Q: What does MACE-MPA-0 (machine-learned potential) give for orthorhombic CuGdYO4 in Cmcm?
A: The volume per atom is 12.9 Å³/atom.